reaction Ti(N(CH3)2)4(g) + 13 AlH(CH3)2(g) → Al3Ti(s) + 4 Al(N(CH3)2)(CH3)2(g) + 6 Al(CH3)3(g) + 13/2 H2(g) | ωB97M(2) with measured sublimation enthalpies and rev-vdW-DF2's formation energy of the solid (remark: the same calculation in ωB97M-V missed its lab check) | ΔH_rxn(298 K): -7.34 eV
reaction 3 Al(CH3)3(g) + 1/2 [ScBr3]2(g) → Al3Sc(s) + 3 C2H6(g) + 3 CH3Br(g) | ωB97M(2) with measured sublimation enthalpies and rev-vdW-DF2's formation energy of the solid (remark: the same calculation in ωB97M-V missed its lab check) | ΔH_rxn(298 K): 2.66 eV